formula	symmetry	system	theory	remark	substitution energy [eV]
tetragonal MnIr2Co	P4/mmm	vanadium dopant on a Mn site, 1 in 8	DFT (r2SCAN)	doubtful: the cells may be in different spin or electronic states, so their differences needn't come from the stated change	-0.37
orthorhombic Pd13Cu3	Amm2	Ni dopant on a Pd site (site 3 of 7), 1 in 26	DFT (r2SCAN)	-	-0.03
pyrochlore-type indium disilicate	-	Nb dopant on a Si site, 1 in 8	r2SCAN+rVV10	-	1.86
Cu2HgSiS4	Pmn21	V substituting for Si, 1 in 4	BEEF-vdW	doubtful: it includes the strain energy of another functional's geometry	-0.22
cubic Cr6GaAs	Pm-3	Hg dopant on a Ga site, 1 in 4	PET-OMat-S (machine-learned potential)	-	2.91
hexagonal tungsten disilicide	-	Pt dopant on a W site, 1 in 9	DFT (LDA)	doubtful: it includes the strain energy of another functional's geometry	2.08
monoclinic PdTe2O5	C2/c	Se dopant on a Te site, 1 in 8	vdW-DF3-opt1	doubtful: it includes the strain energy of another functional's geometry	0.53
orthorhombic Pd2Au5Ag	Pbam	Cd dopant on an Ag site, 1 in 4	DFT (r2SCAN)	-	-0.78
rhombohedral ordered Sr0.75Ca0.25Al2	R3m	K dopant on a Sr site (next to 12 Al, 3 Ca and 1 Sr), 1 in 12	SevenNet-0 (machine-learned potential)	-	1.16
trigonal SrH12O6Cl2	P321	Br dopant on a Cl site, 1 in 4	r2SCAN+D3(BJ)	-	0.38
orthorhombic La2TiRh4Si3	C222	Pb dopant on a Si site (4-fold site), 1 in 9	hybrid DFT (HSE06)	-	1.54
orthorhombic Ge2Si2C	Imm2	B dopant on a Si site (site 1 of 4), 1 in 20	hybrid DFT (HSE06)	doubtful: it includes the strain energy of another functional's geometry	-0.37